Calculated properties

We ran DFT-HSE06 on a S-for-N substitution (S_N) in N1 O3 P1 Sr2 [Pnma] and found that its charge-state transition level (+1/−1) referenced to the VBM is 3.62 eV and its charge-state transition level (+1/−1) under the CBM is 1.63 eV.